{"compound": "CaRuZn2", "space_group": "P4/mmm", "method": "DFT-PBEsol", "volume [Å³ per atom]": 16.9}
{"compound": "Sc-Mo-Al-Ga compound Sc2MoAlGa2", "space_group": "C2/m, no. 12", "method": "r²SCAN-L", "formation energy [eV per atom]": -0.47}